Calculated properties

| compound | system | method | remark | result |
|---|---|---|---|---|
| gas-phase dissociative ionization e⁻ + ZrF4(NHMe2) → ZrF4⁺ + HNMe2 + 2 e⁻ | - | ωB97M-V//ωB97X-D3(BJ) | not checked against measurements | thermochemical reaction threshold ΔE(0 K) 14.95 eV |
| H-transfer step from adsorbed CH2OH to the Cu(111) surface, CH2OH* → HCHO* + H* | - | harmonic transition-state theory on RPBE//rev-vdW-DF2 | - | log10 of the forward rate constant in s⁻¹ at 200 °C 4.8; log10 of the forward rate constant in s⁻¹ at 300 °C 6.3; log10 of the forward rate constant in s⁻¹ at 400 °C 7.4; log10 of the reverse reaction rate per site in s⁻¹ at unit coverages and 300 °C 6.1 |
| superlattice of alternating rutile TiO2 and SiO2 layers in the (100) orientation | 3/3 cation-layer stacking, stress-free P2/m structure, axes of ideal rutile, monodomain, clamped-cell response at 0 K | PBEsol | the same calculation in r2SCAN+rVV10 missed its lab check; undoped rutile TiO2 comes out much too soft | ⟨εs⟩ 54.4; out-of-plane εs 23.9; static dielectric constant ε0 in the a direction 23.9; zero-frequency dielectric constant for E ∥ b 32.8; static relative permittivity along the c axis 107 |
| reaction MoHCp2* → MoCp2* + H* on Mo/N-terminated β-Mo2N(001) | - | RPBE//rev-vdW-DF2 | - | activation energy from the adsorbed reactant 0.33 eV |